Simulation summary

Within ωB97M-V//r²SCAN+rVV10, HBr on beta-Si₃N₄ (101̄0) having 4.5 NH₂/nm² plus 4.5 NH/nm² (coverage 0.76 per nm², reacted: split into Br (unbound) and H (on N), 1 Br-H bond opened) (remark: not checked against measurements; other products may be lower) is found to have a reactive adsorption energy E_ads vs. gas-phase adsorbate (more negative = stronger binding) of -1.70 eV. Within RPBE-D3//r²SCAN+rVV10, F₂ adsorbate on bixbyite In₂O₃(111) bearing 3.4 bridging F per nm² from fluorination (coverage 0.56 per nm², reacted: split into 2 × F (on In), 1 F-F bond opened) (remark: not checked against measurements; other products may be lower) is found to have a reactive adsorption energy E_ads vs. gas-phase adsorbate (more negative = stronger binding) of -2.30 eV. XeF2 adsorbed on bare Ta(110) (coverage 0.81 per nm², reacted: split into Xe (unbound) and 2 × F (on Ta), 2 Xe-F bonds opened) was studied in r²SCAN+rVV10 (remark: this method missed its lab check), where its reactive adsorption energy E_ads vs. gas-phase adsorbate (more negative = stronger binding) equals -8.87 eV. CF₂ adsorbed on As-S dimer-terminated GaAs(100)-(2×2) (coverage 0.78 per nm², reacted: its C on 1 As and 1 S, inserted into a surface bond, and in the surface 1 As-S bond opened) was studied in ωB97M-V//r²SCAN+rVV10 (remark: not checked against measurements; other products may be lower), where its reactive adsorption energy E_ads vs. gas-phase adsorbate (more negative = stronger binding) equals -1.90 eV. H₂O₂ on hydroxylated wz-ZnO(0001) with 5.6 nm⁻² bridging OH (coverage 0.92 per nm², reacted: split into O2H (on Zn) and H (on O), 1 O-H bond opened) was studied in ωB97M-V//r²SCAN+rVV10 (remark: not checked against measurements; the slab has an unscreened polarization field; other products may be lower), where its reactive adsorption energy E_ads vs. gas-phase adsorbate (more negative = stronger binding) equals -1.52 eV. Si₂H₆ adsorbed on the clean GaN(101̄0) surface (coverage 1.01 per nm², reacted: split into Si2H4 (on N) and 2 × H (on Ga), 2 Si-H bonds opened) was studied in RPBE-D3//r²SCAN+rVV10 (remark: not checked against measurements; other products may be lower), where its reactive adsorption energy E_ads vs. gas-phase adsorbate (more negative = stronger binding) equals -3.84 eV.